Calculated properties

1. an O vacancy near the interface of amorphous Al2O3 on amorphous SiO2, 4.5 Å into the amorphous SiO2 from interface 2, at a site bonded to 2 Si: TASK (remark: one site in one model; a metastable level in HSE06; not converged with the cell's size; the same calculation in HSE06 missed its lab check) thermodynamic transition level ε(+2/+1) relative to the valence band maximum of amorphous Al2O3 2.19 eV
2. Ga dangling bond back-bonded to three N atoms near the Al2O3/Al0.25Ga0.75N(0001) interface, 0.8 Å deep in Al0.25Ga0.75N, interface 1, Ga-face (0001) Al0.25Ga0.75N/Al2O3: HSE06 hybrid DFT (remark: one site in one model; this method failed its lab check on Si and SiC) thermodynamic transition level ε(0/-1) relative to the valence band maximum of amorphous Al2O3 3.64 eV, Ec − E(0/-1), amorphous Al2O3 1.79 eV